Calculated properties

Formula & Symmetry & Method & Remark & CBM effective mass [m0] \\
\hline
SrCuCl4 & I4/mcm & TASK & not the ground state & 1.26 \\
La2Mn2O3Te2 & Immm & TASK & - & 1.01 \\
Ca2SiSe5 & Cm & HISS & doubtful & 0.36 \\
RbCa2Cl5 & Immm & DFT (LDA) & - & 0.40 \\
In5GaNP4As & R3 & DFT-r2SCAN & - & 0.05 \\
ZnLi2SiS4 & Pmn21 & MGGAC & doubtful & 0.34 \\
Cs2Rb2OBr2 & I4/mmm & DFT-r2SCAN & - & 0.40 \\
K2CaHfS4 & P2/m & sX-LDA & - & 0.51 \\
Al2PNbO8 & Cmmm & DFT-r2SCAN & - & 1.06 \\
HgGa4P4S & R3m & DFT-PBEsol & - & 0.10 \\
Ca2Al4SeS7 & Pm & DFT (LDA) & - & 0.87 \\
BeZnTeS & Pm & r2SCAN+SOC & - & 0.30 \\
K2Ca2PAs & P4mm & vdW-DF3-opt1 & - & 0.27 \\
GaVO4 & Cmcm & DFT-PBEsol & doubtful & 2.89 \\
MgHgTe2 & Amm2 & DFT-PBEsol & - & 0.08 \\
HfNiPb & F-43m & rSCAN & - & 0.52 \\
CaMgTi2O6 & R3 & SOGGA & - & 3.41 \\
Cd2Zn4SeTe5 & P3m1 & TASK & - & 0.18 \\
InGaB3P5 & Cm & r2SCAN+SOC & - & 0.38 \\
aluminum niobate & P21/c & DFT-PBEsol & doubtful & 0.73 \\
SrPtH2 & R-3m & DFT-PBEsol & - & 0.32 \\
Cu4TiTe4 & I-42m & DFT-PBEsol & - & 0.80 \\
MgZnHfTiN4 & P2/m & N12 & doubtful & 0.49 \\
MgZn3Se2STe & Pm & r2SCAN+D3(BJ) & - & 0.18 \\